Calculated properties

Q: What does r²SCAN+D4 give for Lu4Hf3S12 (space group C2/m) (element: S)?
A: The energy of a vacancy of S in a face is 4.31 eV.

Q: What does r²SCAN+D4 give for 1T-zirconium disulphide (element: S)?
A: The energy of a vacancy of S in a face is 3.60 eV.